DFT results

compound	symmetry	theory	remark	E_form [eV atom⁻¹]
Sr3OSe2	P-3m1	DFT (PBEsol)	-	-2.19
Au1 In1 Pd2	I4/mmm, tetragonal	DFT (PBEsol)	-	-0.44
La1 Nb1 Se4	P2/c, monoclinic	WC	doubtful: it includes the strain energy of another functional's geometry	-1.19
full-Heusler TiFe2Ge	Fm-3m	HSE06 hybrid DFT	-	-0.09